Computed values

crystal & symmetry & theory & remark & energy of mixing from Cs2AuBi and K2AuBi in the Cmcm structure [meV/atom] \\
\hline
Cs-K-Au-Bi compound CsKAuBi & Ama2, No. 40 & WC & doubtful: it includes the strain energy of another functional's geometry & 12.53 \\
Cs-K-Au-Bi compound Cs3KAu2Bi2 & Pm, No. 6 & LDA & doubtful: it relaxed to a cell whose proportions differ from the given one's by over 8% & 5.784 \\